* Zn2SnSiO6 [R3]: rigid-ion Morse (force field) shear sound speed (polycrystalline) 3.906 km/s, ΘD (elastic) 606.3 K
* orthorhombic Bi3Mg2SbO12 [Cmm2]: r2SCAN meta-GGA shear sound speed (polycrystalline) 3.238 km/s, ΘD (elastic) 465.0 K
* monoclinic GaInAl2P4 [Pm]: r2SCAN meta-GGA shear sound speed (polycrystalline) 3.657 km/s, ΘD (elastic) 434.2 K
* Ga2LuAlO6 [R3]: MACE-MPA-0 (machine-learned potential) shear sound speed (polycrystalline) 3.354 km/s, ΘD (elastic) 509.9 K
* monoclinic Co3MnB4 [Pm]: SevenNet-0 (machine-learned potential) shear sound speed (polycrystalline) 3.544 km/s, ΘD (elastic) 597.5 K
* Al6PSb5 [Pm]: PET-OMat-S (machine-learned potential) shear sound speed (polycrystalline) 2.753 km/s, ΘD (elastic) 298.4 K
* cubic CdZn3O4 [P-43m]: MACE-MPA-0 (machine-learned potential) shear sound speed (polycrystalline) 2.391 km/s, ΘD (elastic) 337.5 K
* orthorhombic AlGaIn2As3P [Pmm2]: DFT (PBE) shear sound speed (polycrystalline) 2.654 km/s, ΘD (elastic) 297.8 K
* hexagonal Cu4ZnCa [P-6m2]: MACE-MPA-0 (machine-learned potential) shear sound speed (polycrystalline) 2.375 km/s, ΘD (elastic) 315.0 K
* triclinic Zn2Ag4Si2S5O3 [P1]: MACE-MPA-0+D3(BJ) (machine-learned potential) shear sound speed (polycrystalline) 1.783 km/s, ΘD (elastic) 230.6 K
* orthorhombic Zn2CuNi [Pmmm]: DFT (PBEsol) shear sound speed (polycrystalline) 2.433 km/s, ΘD (elastic) 356.7 K
* cubic In4CdZnS8 [F-43m]: MACE-MPA-0 (machine-learned potential) shear sound speed (polycrystalline) 2.282 km/s, ΘD (elastic) 268.8 K